model structure 3 for the SiO2-on-Si(001) system, added F atom (bonded to 1 Si at 1.60 Å; 1.4 Å into the amorphous SiO2 from the interface) at a regular Si-Si bond with added F (charge +1; 0.6 Å into the Si from the interface) in a stack by HSE06 (remark: one small model of the interface; the passivant doesn't stay bonded at the defect; the named bond stays whole, and another breaks) → intrinsic-atomic-orbital (IAO) charge of F (ground state) -0.54 e